DFT results

crystal & case & functional & remark & O K-edge XANES peak height (absolute cross section, peak 1 of 2) [Mb] & O K-edge XAS intensity at the top of peak 2 of 2 (as a cross section) [Mb] \\
\hline
non-crystalline In-Zn oxide of metal composition In:Zn = 2:1 & O atom (neighbours Zn at 2.08 Å (which has 5 O), In at 2.15 Å (6 O), In at 2.20 Å (5 O), In at 2.40 Å (5 O), In at 2.42 Å (6 O)), no defects, quench #5, broadening = 1 eV, energy calibrated to expt. ZnO peak & r2SCAN with half a core hole & not checked against measurements; a learned potential made the glass & 0.97 & 1.01 \\